Within a collision-limit estimate on PBE0-D3(BJ), the gas-phase reaction TeMe(SiH3) → TeMe + SiH3 (remark: not checked against measurements; spin-orbit coupling is treated only roughly) is found to have an upper limit of log10 k∞ (k∞ in s⁻¹) at 200 °C of -10.5, an upper limit of log10 k∞ (k∞ in s⁻¹) at 300 °C of -5.6 and an upper limit of log10 k∞ (k∞ in s⁻¹) at 400 °C of -2.2.